r2SCAN+rVV10 predicts that ScSb3O6(001) surface in P2_1, no. 4 has an ionization potential (IP) of 6.2 eV.